According to DFT (r2SCAN), the Ta_Si defect in β-Si3N4 (P63/m) (charge +1) has a Ta off-site displacement Δr of 0.12 Å. According to DFT (r2SCAN), the Ta_Ge defect in Ge (charge -1, 2 unpaired electrons) has a Ta off-site displacement Δr of 0.00 Å.